At the DFT (LDA) level, Ba2ZrPbO6 in Fm-3m shows a conduction-band effective mass of 0.38 m_e.
At the EV93 level, Cd2GeO4 in C2/m, no. 12 shows a conduction-band effective mass of 0.19 m_e. Measurements on Cd2GeO4 (amorphous) find an electron mass of 0.33 m_e.
At the r²SCAN+rVV10 level, MgAuCsTe2 in Cmme, no. 67 shows a conduction-band effective mass of 0.37 m_e.
According to rSCAN, CdMg3O4 in R-3m, no. 166 has a conduction-band effective mass of 0.40 m_e.
At the r²SCAN+rVV10 level, Ni2LiIO6 in R3, no. 146 shows a conduction-band effective mass of 0.60 m_e.
At the DFT (LDA) level, CdZnLa2Cs2Se6 in Amm2, no. 38 shows a conduction-band effective mass of 0.26 m_e.
At the LAK level, GaB2P3 in P3m1, no. 156 shows a conduction-band effective mass of 0.35 m_e.
At the DFT (LDA) level, NaAlP2Se3S3 in P1 shows a conduction-band effective mass of 0.35 m_e.